Calculated properties

According to r2SCAN, a (100)-oriented surface of CsCl-type HoAu (terminated by half a plane of Au over Ho) has a specific surface energy of 1.3 J m-2.

According to r2SCAN, a (001)-oriented surface of monoclinic BaBiBS4 (C2/m, #12) (terminated by 2 S over B) has a specific surface energy of 0.2 J m-2.

At the r2SCAN level, a (001)-oriented surface of orthorhombic ScMgNi (Cmcm, #63) (terminated by ScMgNi over ScMgNi) shows a specific surface energy of 1.4 J m-2.

At the r2SCAN level, a (121)-oriented surface of orthorhombic SrSnO3 (Imma, #74) (terminated by 2 O over O) shows a specific surface energy of 1.4 J m-2.

According to r2SCAN, a (010)-oriented surface of triclinic Ba10Cu5O17 (P-1, #2) (terminated by half a plane of Cu over O, Ba and O) has a specific surface energy of 0.9 J m-2.

At the r2SCAN level, a (010)-oriented surface of monoclinic AgAsSeS (Pm, #6) (terminated by half a plane of AgSe over AsS) shows a specific surface energy of 0.3 J m-2.

According to r2SCAN+rVV10, a (100)-oriented surface of tetragonal K2SnBr6 (P4/mnc, #128) (terminated by half a plane of Br over half a plane of Br and K2SnBr2) has a specific surface energy of 0.2 J m-2.

According to r2SCAN+rVV10, a (100)-oriented surface of monoclinic LaYb3S6 (P2_1/m, #11) (terminated by S over YbS) has a specific surface energy of 1.0 J m-2.

According to r2SCAN, a (01-12)-oriented surface of rhombohedral GeVO2 (R-3m, #166) (terminated by O over GeV) has a specific surface energy of 0.9 J m-2.

According to r2SCAN, a (101)-oriented surface of orthorhombic FeB4 (terminated by B over B and Fe) has a specific surface energy of 1.8 J m-2.

At the r2SCAN level, a (111)-oriented surface of L12 ZrPt3 (Pm-3m, #221) (terminated by ZrPt3 over ZrPt3) shows a specific surface energy of 1.8 J m-2.

At the r2SCAN+rVV10 level, a (001)-oriented surface of orthorhombic K3NbS4 (Pnma, #62) (terminated by KS over 2 S, Nb and 2 K) shows a specific surface energy of 0.4 J m-2.

At the r2SCAN level, a (100)-oriented surface of Heusler Ru2FeSn (terminated by half a plane of Ru over FeSn) shows a specific surface energy of 2.5 J m-2.

At the r2SCAN+rVV10 level, a (110)-oriented surface of orthorhombic CsCuBr3 (C222_1, #20) (terminated by Cs over Br) shows a specific surface energy of 0.2 J m-2.

At the r2SCAN+rVV10 level, the (100) surface of CuInGeSe4 (I-4) (ending in half a plane of Se over half a plane of Se and CuInGe) shows a specific surface energy of 0.6 J m-2.

At the r2SCAN level, the (0001) surface of CuIn (P6/mmm) (ending in half a plane of In over Cu3In) shows a specific surface energy of 0.9 J m-2.

According to r2SCAN, a (100)-oriented surface of orthorhombic SrAuSn2 (Cmcm, #63) (terminated by SrAuSn2 over SrAuSn2) has a specific surface energy of 0.6 J m-2.

At the r2SCAN level, the (001) surface of ZnGeAsP (I212121) (ending in half a plane of As over ZnGe) shows a specific surface energy of 0.8 J m-2.

According to r2SCAN, the (112) surface of TaBO4 (I41/amd) (ending in O over O and TaB) has a specific surface energy of 1.1 J m-2.

According to r2SCAN, a (010)-oriented surface of monoclinic Ni4Au2Si7 (C2/m, #12) (terminated by Ni4Au2Si7 over Ni4Au2Si7) has a specific surface energy of 1.5 J m-2.

At the r2SCAN level, a (001)-oriented surface of monoclinic BaUTiO6 (P2_1/c, #14) (terminated by O over O and U) shows a specific surface energy of 0.9 J m-2.

At the r2SCAN level, a (110)-oriented surface of L12 Ni3Pd (Pm-3m, #221) (terminated by half a plane of Ni over NiPd) shows a specific surface energy of 2.1 J m-2.

According to r2SCAN+rVV10, a (10-1)-oriented surface of monoclinic Tl2Te3 (C2/c, #15) (terminated by Te over Tl) has a specific surface energy of 0.3 J m-2.

At the r2SCAN level, the (11-20) surface of SrZnPdF6 (P312) (ending in F over F and F) shows a specific surface energy of 0.6 J m-2.

According to r2SCAN, a (100)-oriented surface of orthorhombic Dy3Cu4Sn4 (Immm, #71) (terminated by Dy3Cu4Sn4 over Dy3Cu4Sn4) has a specific surface energy of 1.4 J m-2.

At the r2SCAN level, a (103)-oriented surface of tetragonal BaZn2Si2 (I4/mmm, #139) (terminated by Zn over Si) shows a specific surface energy of 0.8 J m-2.

According to r2SCAN+rVV10, a (11-20)-oriented surface of rhombohedral CdGaSbS (R3m, #160) (terminated by CdGaSbS over CdGaSbS) has a specific surface energy of 0.6 J m-2.

According to r2SCAN, a (001)-oriented surface of orthorhombic LaCoGe2 (Cmcm, #63) (terminated by LaCoGe2 over LaCoGe2) has a specific surface energy of 1.1 J m-2.

At the r2SCAN+rVV10 level, a (11-23)-oriented surface of rhombohedral In3TeSe3 (R-3, #148) (terminated by 2 Se over Se) shows a specific surface energy of 0.3 J m-2.

According to r2SCAN, a (110)-oriented surface of cubic Cr3GaC (Pm-3m, #221) (terminated by half a plane of Cr over CrGaC) has a specific surface energy of 2.1 J m-2.

At the r2SCAN+rVV10 level, the (20-1) surface of AgCuTiTe3 (C2/m) (ending in Te over Te and TiTe) shows a specific surface energy of 0.3 J m-2.

At the r2SCAN level, a (001)-oriented surface of orthorhombic Ta3B4 (Immm, #71) (terminated by Ta over B) shows a specific surface energy of 3.7 J m-2.